First-principles data

MACE-MPA-0 (machine-learned potential) predicts that Hf10MoWCu4 in Cmmm (remark: doubtful: it relaxed to a cell whose proportions differ from the given one's by over 8%) has a volume of 19 Å³/atom.

MACE-MPA-0+D3(BJ) (machine-learned potential) gives KAl2NbO6 in C2/c a volume of 15 Å³/atom.

r2SCAN meta-GGA gives AlMg2SbO6 in R3 a volume of 10 Å³/atom.

rev-vdW-DF2 gives Sb2ScBiSe3Te3 in Pm a volume of 30 Å³/atom.

r2SCAN meta-GGA predicts that K3AgF4 in P63/mmc has a volume of 17 Å³/atom.

r2SCAN+D3(BJ) predicts that KGeF2Cl in P21/m has a volume of 21 Å³/atom.

DFT (PBEsol) gives Au2Cu3AgIn8 in P1 a volume of 20 Å³/atom.

DFT (PBEsol) gives RuTlF6 in R-3m a volume of 16 Å³/atom.

CHGNet 0.3.0+D3(BJ) (machine-learned potential) gives ε-InSe a volume of 29 Å³/atom.

PET-OMat-S (machine-learned potential) gives Mg2Ge2PAs3 in C2 a volume of 25 Å³/atom.

DFT (PBEsol) gives AgAl3AsPTe2 in I212121 a volume of 25 Å³/atom.

DFT (PBEsol) predicts that CaV3O8 in C2/m has a volume of 13 Å³/atom.

rVV10 predicts that LaIBr in P21/m has a volume of 37 Å³/atom.

DFT-LDA gives SnGeCSi5 in P222 a volume of 18 Å³/atom.

r2SCAN meta-GGA gives InAl5As6 in C2 a volume of 24 Å³/atom.

r2SCAN meta-GGA predicts that TiMo2Ga2 in P4/mbm has a volume of 15 Å³/atom.

HSE06 hybrid DFT predicts that SrPtH4 in Immm has a volume of 12 Å³/atom.

r2SCAN meta-GGA gives Cu2InSn in Pmmn a volume of 18 Å³/atom.

rev-vdW-DF2 predicts that Cu3CdSn2O6 in P4mm has a volume of 13 Å³/atom.

vdW-DF2 predicts that Nb2MoGe2 in P4/mbm has a volume of 18 Å³/atom.

DFT (PBEsol) predicts that LaPd4Ge2 in P42/mnm has a volume of 17 Å³/atom.

MACE-MPA-0 (machine-learned potential) predicts that Mn2PAs in Pmn21 has a volume of 13 Å³/atom.

DFT (PBEsol) gives CoNiAs in P-62m a volume of 12 Å³/atom.

PET-OMat-S (machine-learned potential) gives Mn2Fe3Ni2 in C2/m (remark: not the ground state) a volume of 11 Å³/atom.